First-principles data

We ran r2SCAN+rVV10 on a surface Si atom (bonded to O and 2 Si, and to F of the adsorbate; 1.6 Å below the adsorbate-free surface's top heavy atom) beside reacted MoF6 (split into F5Mo (on Ge) and F (on Si)) on (100) surface of Si0.5Ge0.5 with each dimer capped by OH at silicon and H at germanium, the groups alternating sides along the row (coverage 0.82 per nm²) (remark: one random arrangement of the alloy; other products may be lower) and found that its bond length Si-O is 1.63 Å, its shortest bond length Si-Si is 2.34 Å, its longest bond length Si-Si is 2.35 Å and its bond length Si-F (to the adsorbate) is 1.66 Å.